According to r²SCAN+rVV10, C11H17CoNO7S2 in C2/c has an average N Bader charge of -1.35 e, an average H Bader charge of 0.16 e, an average Co Bader charge of 1.43 e, an average C Bader charge of 0.33 e, an average O Bader charge of -1.29 e and an average S Bader charge of 1.24 e.

At the DFT (r2SCAN) level, SnPt4Rh4 in I4/mmm shows a Sn 5p electron count per atom (filled states) of 2.6 and a Sn 5p-band center vs. E_F (occupied states) of -4.85 eV.

According to DFT (r2SCAN), Pt2NiY in P4/mmm has a calculated VBM–CBM gap of 0.0 eV.

At the DFT (r2SCAN) level, CrNb2Se4 in C2/m shows a density of states at the Fermi energy of 0.30 per eV per atom.

At the hybrid DFT (HSE06) level, Ce5LiS8 in I-4 shows a calculated VBM–CBM gap of 2.8 eV.

According to r²SCAN+U, Mo16YO44 in P1 has a formation energy per atom of -2.0 eV/atom.

According to r²SCAN+rVV10, Cs3La3ZrSe8 in R-3m has an EFG tensor eigenvalue V_zz for Cs of -12.2 ×10²¹ V/m², a quadrupole asymmetry parameter for cesium of 0.24, a magnitude of the Cs quadrupole coupling constant of 1.01 MHz, a highest Cs NQR frequency of 0.215 MHz, an EFG tensor eigenvalue V_zz for La of 6.72 ×10²¹ V/m² and a quadrupole asymmetry parameter for lanthanum of 0.01.

At the DFT (r2SCAN) level, Al4Gd3SmO12 in Pm shows a VBM offset between the two spin channels of 0.01 eV and a width of the fully spin-polarized energy window above the CBM of 0.03 eV.

At the DFT (r2SCAN) level, InCuNiTi in F-43m shows an imaginary part of the interband dielectric function at 0.5 eV of 18, an imaginary part of the interband dielectric function at 0.75 eV of 37, an imaginary part of the interband dielectric function at 1 eV of 44, an imaginary part of the interband dielectric function at 1.25 eV of 30, an imaginary part of the interband dielectric function at 1.5 eV of 18 and an imaginary part of the interband dielectric function at 2 eV of 13.

According to r²SCAN+SOC, lanthanum oxyorthosilicate in P21/c has a valence-band spin-splitting energy of 0.00 meV, a spin-splitting parameter α of the valence band of 0.00 eV Å, a spin splitting Δ_CB of 0.00 meV and a spin-splitting parameter α of the conduction band of 0.00 eV Å.

At the hybrid DFT (HSE06) level, Mo2NCl7 in P-1 shows a highest Mo on-site moment magnitude within atom-centered spheres of 0.88 μB and a highest N on-site moment magnitude within atom-centered spheres of 0.23 μB.

At the hybrid DFT (HSE06) level, OsTlCsO4 in I-4 shows a calculated smallest direct gap of 2.57 eV, a calculated band gap with SOC of 2.53 eV and a calculated smallest direct gap including spin–orbit coupling (SOC) of 2.53 eV.